DFT results

Formula; Symmetry; Case; experiment; Functional; Remark; Result
O5 Sb1 V1; #19; -; -; r2SCAN; -; formation energy per atom -2.0 eV atom⁻¹
Mg3 N4 Y2; #194; -; -; r2SCAN; -; "modulus of rigidity (G) 103 GPa; Young's modulus E 247 GPa"
K2 O7 Pb2 Ti2; #147; -; -; DD-r²SCANH with spin-orbit coupling; -; theoretical band gap E_g 5.1 eV
Be1 Se1 Te1 Zn1(01-18) surface; #160; -; -; r²SCAN+rVV10; -; specific surface energy 0.6 J m⁻²
Se1 Si4 Zr3; #59; -; -; r2SCAN; -; "modulus of rigidity (G) 89 GPa; Young's modulus E 215 GPa"
NaY2Se3; P63/mmc; (0001) surface; -; r2SCAN; -; work function 1.3 eV
S2 Te1 Zn3; #9; -; -; r2SCAN; -; ε_∞ (r2SCAN) 6.35
Ba2 Ge1 Ni2 P1; #36; -; -; r2SCAN; -; bulk modulus 62 GPa
KTmZrSe4; P2/c; -; -; G0W0 with the Bethe-Salpeter equation (from r²SCAN); 4f levels left out; "theoretical optical bandgap at the G0W0/BSE level 2.18 eV; lowest zero-momentum exciton energy E_X (G0W0/BSE) 2.18 eV; theoretical E_b of the optical-gap exciton 0.29 eV"
Gd1 Li1 O4 Si1; #62; compare: structure; -; PBEsol against the same structure relaxed again; -; E − E_ref (PBEsol, ref: lower-energy structure in the trial report) 26 meV/atom
ramsdellite MnO2(1 0 0) surface; #62; -; -; the study of adsorption in HSE06 (starting from r²SCAN's structures); -; hydrogen adsorption energy calculated with the HSE06 hybrid functional -2.40 eV
Ge; #166; -; "Ge (Fd-3m): cohesive energy = 372 kJ/mol (bulk heat of sublimation); Ge (diamond, Fd-3m): density = 5.3267 g/cm³ (300 K)"; r²SCAN+rVV10; -; "density ρ 5.34 g cm⁻³; decomposition energy (negative if stable) 44 meV/atom; cohesive energy 4.02 eV atom⁻¹; N(E_F) 0.06 per eV per atom"